First-principles data

r2SCAN+U gives monoclinic NaMoP₂O₇ (P2₁/c) a B/G ratio of 1.67, a speed of longitudinal sound waves of 5.90 km s⁻¹, a transverse sound velocity of 3.41 km s⁻¹, a mean sound speed of 3.78 km s⁻¹, a Debye temperature TD of 485 K and a glass limit of κ_lat of 1.3 W/(m·K).

r2SCAN+rVV10 gives monoclinic C₆H₈MnO₄ (C2/c) a B/G ratio of 2.63, a speed of longitudinal sound waves of 4.88 km s⁻¹, a transverse sound velocity of 2.45 km s⁻¹, a mean sound speed of 2.75 km s⁻¹, a Debye temperature TD of 388 K and a glass limit of κ_lat of 1.2 W/(m·K).